tetragonal Ba2TaO4(001) slab [I4/mmm] by r²SCAN => vacuum work function 2.63 eV
Ag2Au [Immm], (015) surface by r²SCAN => vacuum work function 4.39 eV
cubic Os2TiAl(110) slab [Fm-3m] by GGA-PBEsol => vacuum work function 4.84 eV
UNi3 [P63/mmc], (10-10) surface by r²SCAN => vacuum work function 4.23 eV